| formula | space group | theory | ρ [g/cm3] | mean nearest-neighbor separation [Å] | cell length a [Å] | cell length b [Å] | cell length c [Å] | avg. 1NN shell distance (Fe site) [Å] |
|---|---|---|---|---|---|---|---|---|
| orthorhombic Fe4Au2Pt | Cmmm, No. 65 | GGA-PBEsol | 13.87 | 2.515 | 2.900 | 23.50 | 2.855 | 2.634 |